Computed values

Formula	Case	Theory	Remark	Quadrupole coupling C_Q of ⁷¹Ga [MHz]
a-InGaZnO4 (cooling rate 3 K/ps)	Ga atom (bonded to 5 O; to 4 O without the defect; 3.71 Å from the defect) at an O vacancy holding two H (charge 0; as two H on metals; the missing O was bonded to 2 In and 1 Zn; nearest metals In at 2.0 Å, In at 2.1 Å, Zn at 2.2 Å, Ga at 2.9 Å and Zn at 3.3 Å)	LAK on r2SCAN geometries	such values missed their lab check; a learned potential made the glass	-17.2